r2SCAN+rVV10 with HSE06 band edges run on MgCdTe2 [P3m1], Li on Cd's site, in the growth that favours it most (remark: further charges may be stable) finished: formation energy with the Fermi level at midgap = 0.19 eV
RPA+ on HSE06's orbitals run on O3SrTi, Ru hopping between interstitial positions, tetragonal, q=+4, unpaired electrons: 2 (remark: The search reached its limit of time before it had tried every likely hop, so a lower path is likelier than usual; The test that the top is a first-order saddle didn't settle; this method missed its lab check) finished: migration barrier in all three dimensions = 0.51 eV
r2SCAN+rVV10 with HSE06 band edges run on Cd2Te3Zn [Cc, #9], Te-on-Zn antisite finished: (2+/+) level relative to the valence band maximum = 0.13 eV, (2+/+) level's depth below the conduction band minimum = 1.64 eV, (+/0) level relative to the valence band maximum = 0.56 eV, (+/0) level's depth below the conduction band minimum = 1.21 eV, (0/−) level relative to the valence band maximum = 1.31 eV, (0/−) level's depth below the conduction band minimum = 0.46 eV
r2SCAN+rVV10 run on Ba2P [P-3m1, #164] finished: shortest Ba–P distance = 3.17 Å